Calculated properties

Compound; Case; Functional; Remark; Result
amorphous SiO₂ with a surface fluorine density of 4.1 nm⁻²; C atom (bonded to 2 H, N and C) of intact adsorbed BuNH2, adsorbed at a surface density of 0.69 × 10¹⁴ per cm²; r2SCAN on r2SCAN+rVV10 geometries; "one small patch, and a learned potential made the glass; the surface is metastable, as it has a lower form"; "ground-state QTAIM charge of C 0.28 e; final-state Bader charge of C, including the core-hole charge -0.78 e; Bader electron gain ΔN of the adsorbate in response to core ionization (overestimates the transferred charge) 0.10"
a-GeSe₂; reaction Ge-Se + H2 → Ge-H + H-Se of one molecule with one Ge-Se bond, local environment of one typical 2.36 Å bond before the molecule approaches: 4 Se around the attacked Ge, 2 Ge around the departing Se, with a 102° bond angle at the latter; r2SCAN+rVV10; a learned potential made the glass; "Bader effective charge of the Ge being attacked 0.96 e; q_Bader(leaving Se) -0.49 e"
Ga_Al near the Al₂O₃/Al₀.₂₅Ga₀.₇₅N(0001) interface; Al₂O₃/Al₀.₂₅Ga₀.₇₅N interface #2 (N-polar, (0001̄)), 0.9 Å on the amorphous Al₂O₃ side, bonded to 1N+3O; HSE06; one site in one model; "integrated spin density in charge state 0 0.00 μ_B; Ga–O bond length, the shortest bond of the Ga atom, in charge state 0 1.781 Å; Q(Ga) from IAO analysis, charge state 0 1.10 e"
thermal ALD of CuAl2 on Al/Cu-terminated θ-CuAl2(101) from Cu(P(CH3)3)Cp, then AlH(CH3)2; doses: 10 Pa for 2 s then 100 Pa for 10 s, with 5 s purges; a mean-field microkinetic model on RPBE//rev-vdW-DF2 (worse than guessing on published processes); "this model missed its lab check; the precursor already loosens a ligand as it lands; the model has no sink for the precursor's carbon, so any that stays limits growth; saturation is unsure, as dense layers rebuild the surface; the cycles deposit an excess of the co-reactant's metal, off the film's composition; the amount may depend on the film's assumed reach; the co-reactant alone keeps depositing its own metal"; "net Al deposition per ALD cycle at 200 °C 500 atoms/nm²; net Cu deposition per ALD cycle at 200 °C 25 atoms/nm²; net Al deposition per ALD cycle at 300 °C 4600 atoms/nm²; net Cu deposition per ALD cycle at 300 °C 15 atoms/nm²; net Al deposition per ALD cycle at 400 °C 7800 atoms/nm²; net Cu deposition per ALD cycle at 400 °C 10 atoms/nm²"